Simulation summary

r²SCAN gives NbMo5N6 (space group #12) (+1.5% axial strain in the [001] direction) a mean density of states in a window of roughly ±0.4 eV centred on EF of 0.430 states/eV per atom, an E_strained − E_unstrained of 4.268 meV per atom and a uniaxial tensile stress (negative in compression) of 8.887 GPa. r²SCAN gives CrTiWN3 (space group #156) (remark: doubtful) a mean density of states in a window of roughly ±0.4 eV centred on EF of 0.729 states/eV per atom. GGA-PBEsol predicts that CrTiCN (space group Cm) (+1.2% biaxial strain in the (001) plane) has a mean density of states in a window of roughly ±0.4 eV centred on EF of 0.381 states/eV per atom, a largest single-site spin moment (m_max) of 1.554 μ_B, an E_strained − E_unstrained of 4.641 meV per atom and an average of the two in-plane principal stresses (tension taken as positive) of 7.019 GPa. LDA predicts that Zr4Cr2C3N3 (space group #99) (spin-unpolarized) has a mean density of states in a window of roughly ±0.4 eV centred on EF of 0.720 states/eV per atom. vdW-DF-C09 predicts that SnMoS4 (space group P21/m) (-0.5% biaxial strain in the (001) plane) has a mean density of states in a window of roughly ±0.4 eV centred on EF of 0.256 states/eV per atom. GGA-PBE predicts that Ni8GeSi7 (space group #6) (+1.2% axial strain in the [001] direction) has a mean density of states in a window of roughly ±0.4 eV centred on EF of 0.303 states/eV per atom and a uniaxial tensile stress (negative in compression) of 1.913 GPa. r²SCAN predicts that Ti6CN5 (space group #10) (-1.5% axial strain in the [010] direction) has a mean density of states in a window of roughly ±0.4 eV centred on EF of 0.378 states/eV per atom, an E_strained − E_unstrained of 3.401 meV per atom and a uniaxial tensile stress (negative in compression) of -7.219 GPa. GGA-PBEsol predicts that ZrTiV4Si12 (space group #3) (under +1.5% shear between [100] and [010]) has a mean density of states in a window of roughly ±0.4 eV centred on EF of 0.365 states/eV per atom, an E_strained − E_unstrained of 1.099 meV per atom and a τ of 1.782 GPa. LDA gives Fe (space group I4/mmm) (+1.6% uniaxial strain along [100]) a mean density of states in a window of roughly ±0.4 eV centred on EF of 1.355 states/eV per atom, a largest single-site spin moment (m_max) of 1.388 μ_B, an E_strained − E_unstrained of 5.109 meV per atom and a uniaxial tensile stress (negative in compression) of 8.347 GPa. Experimentally, unstrained Fe (fcc, Fm-3m) has an ordered moment of 0.7 μB (for Fe, metastable fcc phase). GGA-PBEsol predicts that HfZrNb2S8 (space group #12) has a mean density of states in a window of roughly ±0.4 eV centred on EF of 0.389 states/eV per atom. GGA-PBEsol gives Re2MoO9 (space group #65) (at the lattice parameters of W2MoO9) (remark: doubtful) a mean density of states in a window of roughly ±0.4 eV centred on EF of 0.294 states/eV per atom. TPSS gives HfTi7Si7Ge (space group #6) ((001) in-plane biaxial strain of +4.5%) a mean density of states in a window of roughly ±0.4 eV centred on EF of 0.462 states/eV per atom. GFN1-xTB (tight binding) gives W2MoS9 (space group #65) (at 1.5 GPa) a mean density of states in a window of roughly ±0.4 eV centred on EF of 0.304 states/eV per atom. PBE+D3(BJ) gives InGe2TaTe8 (space group Cm) (+0.75% uniaxial strain along [010]) a mean density of states in a window of roughly ±0.4 eV centred on EF of 0.324 states/eV per atom, an E_strained − E_unstrained of 0.206 meV per atom and a uniaxial tensile stress (negative in compression) of 0.436 GPa. revPBE gives MgCdSn4O6 (space group #156) (at the lattice parameters of MgCdZn4O6) a mean density of states in a window of roughly ±0.4 eV centred on EF of 0.158 states/eV per atom. LDA gives Sr2ZrRuO6 (space group P4/mbm) (-1% uniaxial strain along [110]) a mean density of states in a window of roughly ±0.4 eV centred on EF of 0.356 states/eV per atom, an E_strained − E_unstrained of 0.972 meV per atom and a uniaxial tensile stress (negative in compression) of -2.377 GPa.